Q: What does HISS give for boron replacing a dangling-bond germanium atom back-bonded to three germanium atoms close to the Ge(001)–Al₂O₃ interface (0.5 Å into the Ge from interface 2, the lower (001) face of Ge against Al2O3) (remark: one site in one model; the same calculation in HSE06 missed its lab check)?
A: The (0/-1) charge transition level above the Ge VBM is 0.65 eV.